DFT results

Within PBEsol, YSc2B2N5 [Immm] is found to have a DOS within ~0.2 eV of E<sub>F</sub> of 0.174 states/eV per atom.
Sr<sub>2</sub>B<sub>2</sub>CrO<sub>7</sub> [P-42<sub>1</sub>m, #113] was studied in r2SCAN, where its net magnetic moment μ equals 0.17 Bohr magnetons per atom.
TaPtSe<sub>4</sub> [P2/m, #10] (at a pressure of 1 GPa) was studied in PBE+D3(BJ), where its a equals 5.650 Å, its b equals 3.614 Å, its c equals 6.235 Å, its density ρ equals 9.026 g cm⁻³ and its ⟨d<sub>NN</sub>⟩ equals 2.553 Å.
Within PBEsol, CdGeH<sub>3</sub>F<sub>3</sub> [Pmmm, #47] (constrained to the CdSnH<sub>3</sub>F<sub>3</sub> lattice) is found to have a DOS within ~0.2 eV of E<sub>F</sub> of 0.120 states/eV per atom.
Sn<sub>2</sub>GeSTe<sub>2</sub> [P3m1, #156] was studied in PBEsol, where its formation enthalpy equals -0.25 eV/atom.
Within WC, rhombohedral antimony (remark: doubtful: the k-mesh, or the interpolation on it, may be too coarse) is found to have a DOS within ~0.2 eV of E<sub>F</sub> of 0.071 states/eV per atom.
hafnium(IV) nitride [I-43d, #220] ((001) biaxial strain, ε<sub>∥</sub> = +2.4%, ε<sub>⊥</sub> = 0) was studied in SevenNet-l3i5 (machine-learned potential), where its total energy per atom referenced to zero strain equals 15.96 meV atom⁻¹ and its mean biaxial stress (tension positive) equals 6.768 GPa.
CdSn5Se6 [Cmm2] was studied in PBEsol, where its DOS within ~0.4 eV of E<sub>F</sub> equals 0.176 states/eV per atom.
Li<sub>2</sub>CoNiO<sub>4</sub> [C2/m, #12] was studied in PBEsol (remark: doubtful), where its maximum atom-resolved spin moment equals 0.803 μB.
Within r2SCAN, Ru4GeSi3 [R3] (+1.5% uniaxial strain along [0001]) is found to have an atomic volume of 13.5 A^3/atom.
Within PBEsol, Ti3WIrCu5 [Amm2] is found to have an atomic volume of 13.4 A^3/atom.
Si<sub>2</sub>GeO<sub>6</sub> [C222, #21] was studied in SevenNet-0+D3(BJ) (machine-learned potential), where its atomic volume equals 14.7 A^3/atom.